Calculated properties

Mg4Mo3WN8 [Imm2], -3% biaxial strain in the (001) plane / GGA-PBEsol / electron band mass 0.56 m0
C28H24N2O4S4 [P-1], at 2 GPa / r²SCAN+D4 / electron band mass 1.66 m0
In5Ga3Te8 [P3m1] / r²SCAN+D3(BJ) / electron band mass 0.28 m0
KBa2O6I [R-3], +1.6% uniaxial strain along [11-20], other dimensions held / r²SCAN / electron band mass 0.61 m0